Simulation summary

Q: What does WC give for HgMg2S2Te (P3m1) (remark: doubtful: it includes the strain energy of another functional's geometry)?
A: The formation energy per atom is -0.86 eV per atom.

Q: What does DFT-HSE06 give for Cs$_{5}$AuAs$_{2}$ (R$\bar{3}$m)?
A: The calculated band gap is 1.33 eV.